Computed values

## FePtPdNi [R3m]
EAM (force field) results
bulk modulus: 183 GPa